Simulation summary

Formula	Theory	Remark	Computed gap with tail states [eV]
amorphous Si0.65Mg0.35O1.65	HSE06	a learned potential made the glass	5.50
amorphous silicon yttrium oxynitride (Y/(Si+Y) = 0.22, N/(N+O) = 0.32)	r²SCAN	a learned potential made the glass	3.74
amorphous silicon aluminum oxynitride (Al/(Si+Al) = 0.05, N/(N+O) = 0.31)	HSE06	a learned potential made the glass	4.90
amorphous Al0.5Si0.27La0.23O1.635	HSE06	a learned potential made the glass	5.53
amorphous Al36La36Si28 oxide	r²SCAN	a learned potential made the glass	4.19
amorphous Si66Ta27Ti7 oxide	HSE06	a learned potential made the glass	5.14
amorphous Si42Mg38Ta20 oxide	HSE06	a learned potential made the glass	5.33
amorphous Al0.52Si0.48O1.74	HSE06	a learned potential made the glass	5.63